DFT results

According to DFT-r2SCAN, interstitial Na in MgZnO2 in Pmc21 (an ordered alloy) has a shortest Na–O bond length, q = +1 of 2.17 Å.